First-principles data

optB88-vdW//rev-vdW-DF2 run on elementary step AlH₃(N(CH₃)₃)(ads) → AlH₂(N(CH₃)₃)(ads) + H(ads) on Mo(110) bearing a Cl precoverage of 8.0 nm⁻², in-plane cell area 1.12 nm² (remark: the same calculation in rev-vdW-DF2 missed its lab check on clean surfaces' barriers; the layer rearranges into a higher form than its reference, and a lower one may exist; it may split as it lands; the barrier may be too high, as the path starts above the reactants' lowest state; the saddle has no imaginary mode on a rigid slab) finished: barrier height from the adsorbed reactant to the transition state = 0.50 eV
r2SCAN+rVV10 run on β-Si₃N₄(0001) surface terminated with 6.0 NH₂ and 6.0 NH per nm², band of the rock of NH2 bonded to Si (the highest in wavenumber of 3 such; one mode per cell) at the reacting site after the step N-H* + Hf(NMe2)4 → N-Hf(NMe2)3* + HNMe2, in-plane cell area of 1.5 nm² (remark: not checked against measurements; the product may have lower forms) finished: surface-normal component of the infrared intensity per cell = 8.3 km/mol